First-principles data

PBEsol predicts that As_In^{×} in ordered In0.25Ga0.5Al0.25As [Pmm2] (supercell size: 32 atoms) has a theoretical HOMO-LUMO gap of 0.000 eV.
In the lab, La2SiO5 (P21/c) shows an optical gap of 4.94 eV (undoped, indirect-allowed Tauc plot, diffuse reflectance). r2SCAN0 gives Ba substituting for La (7-fold site) in La2SiO5 [P21/c] (1 in 8) a theoretical largest energy gap near the Fermi level of 3.845 eV, a theoretical HOMO-LUMO gap of 3.176 eV, a net spin magnetic moment per cell of 1 Bohr magnetons and a highest spin magnetic moment among all atomic sites of 0.704 Bohr magnetons.
PBEsol gives Sc8AgGa2 [C2/m] an incompressibility of 67 GPa.
r2SCAN predicts that Ag_Cu (site 1 of 2) in Hf2Cu3Ga [Fmmm] (dopant: Ag, 8.33%) has a cell parameter a of 6.014 Å, a lattice parameter b of 8.499 Å, a unit cell dimension c of 14.76 Å, a ⟨dNN⟩ (dopant site, 3-fold coordination) of 2.534 Å and a change in cell volume per atom of 1.474 %.
MS1 gives BaLaAu4 [I-4m2] a density of states N(E) averaged over approximately EF ± 0.2 eV of 0.551 states/eV per atom.
PBEsol+SOC gives B1 PuTe a density of states N(E) averaged over approximately EF ± 0.2 eV of 3.395 states/eV per atom, a highest spin magnetic moment among all atomic sites of 5.024 Bohr magnetons and a highest atom-resolved orbital moment mL in absolute value of 2.272 Bohr magnetons.
LDA gives Te2Se [R3m] a theoretical electronic band gap of 0.25 eV.
HSE06 gives Ta_W in WV2O6 [P42/mnm] (on 1 of 4 sublattice sites) (remark: doubtful: it includes the strain energy of another functional's geometry) an energy of substitution of -2.06 eV.